DD-PBE0 on HSE06 geometries gives Na on Mg's site next to Na on Mg's site in MgO (Fm-3m) (charge -1, spin 1/2, about C2v symmetry, nucleus: Mg with 6 O at 2.03 to 2.12 Å, 2.05 Å from the atom with the most spin, mean of 2 alike) (remark: HSE06, which gave the structure, may spread the hole too far) a CQ(²⁵Mg) of -2.63 MHz and a Voronoi spin population of the atom of -0.003 electrons.